{"formula": "L12 AuCu₃", "case": "+1% axial strain in the [001] direction", "xc": "DFT (PBEsol)", "density of states within about 0.2 eV of the Fermi level [states/eV per atom]": 0.294, "mean Fermi velocity [10⁵ m/s]": 8.464, "energy relative to the unstrained cell [meV/atom]": 0.255, "uniaxial stress, positive in tension [GPa]": 0.846}